crystal; case; theory; remark; activation barrier (from the adsorbed state) [eV]; transition-state energy (relative to the separated reactants) [eV]; reverse barrier (from the adsorbed products) [eV]; overall barrier (largest rise from any state to a later one, desorption included) [eV]
α-cristobalite SiO₂(101) surface with 4.9 single silanol groups/nm²; "reaction O-SiCl3* + OH → O-SiCl2(OH)* + Cl (ligand's substitution by a radical; following O-H* + SiCl4 → O-SiCl3* + HCl; the grafted Si is bonded to one O of the surface), 1.63 nm² supercell"; HSE06-D3(BJ)//r2SCAN+rVV10 with a ωB97M-V cluster correction; "not checked against measurements; a barrierless path may exist; a lower path may exist"; 0.13; 0.05; 1.29; 0.30